Computed values

PBEsol ΔSCF on r²SCAN+rVV10 geometries run on pristine Ru(0001), surface Ru atom (bonded to 9 Ru, and to C and Al of the adsorbate; 0.1 Å above the adsorbate-free surface's top heavy atom; one of 2 alike) beside intact adsorbed AlEt3, coverage 0.99 × 10¹⁴ cm⁻² (remark: its lab check passed, but had no case like this; partly dissociated, with a bond stretched by over 18%) finished: Fermi-referenced Ru 3d5/2 XPS binding energy calibrated to a single measured peak = 279.75 eV, Ru 3d5/2 binding energy shift relative to the substrate peak = -0.24 eV